DFT results

We ran HSE06 on Rb4IBr3F4 (space group Amm2) and found that its mixing enthalpy with respect to I4/mmm RbIF and I4/mmm RbBrF is -7.768 meV per atom.